HSE06 run on silicon vacancy (V_Si) in the vicinity of the Si(001)-Al2O3 interface, 0.4 Å into the Si from interface 2, the lower (001) face of Si against Al2O3, at a site bonded to 2 O + 2 Si (remark: one site in one model; includes a wider rearrangement of the stack; not converged with the cell's size; this method missed its lab check; includes rebonding) finished: vertical level above valence band of Si (charge -1 to 0) = 0.22 eV, relaxation energy after the vertical transition (charge -1 to 0) = 0.34 eV, mass-weighted displacement ΔQ between the charge states (0/-1) = 9.1 amu^½ Å
HSE06 run on silicon vacancy (V_Si) in the vicinity of the Si(001)-Si3N4 interface, depth 9.3 Å in Si (interface 1), site coordinated by 4 Si (remark: one site in one model; one charge is only metastable; this method missed its lab check) finished: vertical level above valence band of Si (charge +2 to +1) = 0.05 eV, relaxation energy after the vertical transition (charge +2 to +1) = 0.17 eV, vertical level above valence band of Si (charge +1 to +2) = -0.31 eV, relaxation energy after the vertical transition (charge +1 to +2) = 0.19 eV, mass-weighted displacement ΔQ between the charge states (+2/+1) = 2.1 amu^½ Å
HSE06 run on interstitial H near the interface of HfO2/SiO2 on Si(001) (model 2), 0.6 Å into the Si from interface 4, the lower (001) face of Si against SiO2, bonded to 1 O at charge +1, bonded to 1 Hf + 1 Si at charge -1 (remark: one site in one model; one charge is only metastable; its depth differs with its charge; this method missed its lab check; includes rebonding) finished: vertical level above valence band of Si (charge 0 to +1) = -0.12 eV, relaxation energy after the vertical transition (charge 0 to +1) = 1.95 eV, mass-weighted displacement ΔQ between the charge states (+1/0) = 9.4 amu^½ Å